Calculated properties

LDA gives alpha-ZnP2 [P43212] (+4.5% shear strain between [001] and [100]) an energy relative to the unstrained cell of 5.984 meV/atom and a shear stress of 2.247 GPa.
PBEsol predicts that tetragonal ordered Mg₀.₅Zn₀.₅O [P4/mmm] (-0.5% uniaxial strain along [110]) has an energy relative to the unstrained cell of 0.196 meV/atom and a uniaxial stress, positive in tension of -1.015 GPa.
PBEsol gives rhombohedral ordered In₀.₈Ga₀.₂P₀.₄Sb₀.₆ [R3m] (+2.4% biaxial strain in the (0001) plane, other dimensions held) an energy relative to the unstrained cell of 12.32 meV/atom and a mean in-plane stress, positive in tension of 2.630 GPa.
PBEsol gives rhombohedral CdGaSbSe [R3m] (-1% biaxial strain in the (0001) plane) an energy relative to the unstrained cell of 2.504 meV/atom and a mean in-plane stress, positive in tension of -1.070 GPa.
BEEF-vdW predicts that trigonal GeHgS [P3m1] (+1.2% biaxial strain in the (0001) plane) has an energy relative to the unstrained cell of 1.130 meV/atom and a mean in-plane stress, positive in tension of 0.560 GPa.
PBEsol predicts that orthorhombic SrZrO₃ (strontium zirconate) [Pnma] (+2% biaxial strain in the (001) plane) has an energy relative to the unstrained cell of 9.097 meV/atom and a mean in-plane stress, positive in tension of 5.226 GPa.
WC predicts that orthorhombic Al₂NP [Pmc2₁] (-3% uniaxial strain along [010]) has an energy relative to the unstrained cell of 6.594 meV/atom and a uniaxial stress, positive in tension of -4.641 GPa.
PBEsol predicts that CaNb2O6 [C2/m] (+0.5% biaxial strain in the (001) plane) has an energy relative to the unstrained cell of 0.456 meV/atom and a mean in-plane stress, positive in tension of 1.072 GPa.